formula  symmetry  method  mean Y–neighbor distance (16 nearest neighbors) [angstrom]
SrYAu2Al2  Pmn21  DFT (r2SCAN)  3.401